Computed values

Crystal & Symmetry & Case & Method & Computed energy gap between occupied and unoccupied states [eV] \\
\hline
tetragonal In$_2$Ga$_5$Sb$_7$ & I-4m2, no. 119 & Si$_{Ga}$ defect (site 1 of 3), substituted fraction x = 1/10 & r²SCAN & 0.000 \\
trigonal Cd$_2$STe & P3m1, no. 156 & V$_{Te}^{0}$ defect (site 2 of 3), cell size N$_{atoms}$ = 36 & PBEsol & 0.167 \\